Simulation summary

Crystal & Space group & Functional & Electron effective mass [m_e] \\
\hline
HfGeSi$_4$N$_8$ & Pm, monoclinic & GGA-PBE & 0.51 \\